Simulation summary

- tetragonal Fr2CsScF6 (I4/m, no. 87): PET-MAD-S 1.6 (machine-learned potential) highest Gamma-point phonon wavenumber of the calculated cell 500.0 cm⁻¹
- LaCuTe$_2$ (No. 113): SevenNet-l3i5 (machine-learned potential) highest Gamma-point phonon wavenumber of the calculated cell 157.2 cm⁻¹
- Zr$_3$Se$_2$S (No. 155): LDA highest Gamma-point phonon wavenumber of the calculated cell 308.1 cm⁻¹, alloy formation enthalpy from the P$\bar{6}$m2 parent compounds ZrS and ZrSe 19.63 meV per atom
- Pb3STe2 (P-3m1): PET-MAD-S 1.6 (machine-learned potential) highest Gamma-point phonon wavenumber of the calculated cell 180.6 cm⁻¹
- Cs2ThIBr5 (Cm): PBEsol highest Gamma-point phonon wavenumber of the calculated cell 184.1 cm⁻¹, alloy formation enthalpy from the P$\bar{3}$m1 parent compounds Cs$_2$ThI$_6$ and Cs$_2$ThBr$_6$ 3.430 meV per atom
- ordered MgCl$_{0.5}$I$_{1.5}$ (No. 6): rVV10 highest Gamma-point phonon wavenumber of the calculated cell 267.8 cm⁻¹
- H2AlCoO4 (Cm): r2SCAN+rVV10 highest Gamma-point phonon wavenumber of the calculated cell 3257 cm⁻¹, alloy formation enthalpy from the Cmc21 parent compounds HCoO$_2$ and HAlO$_2$ 0.664 meV per atom
- BaSnO$_3$ (barium stannate) (No. 63): r²SCAN highest Gamma-point phonon wavenumber of the calculated cell 650.1 cm⁻¹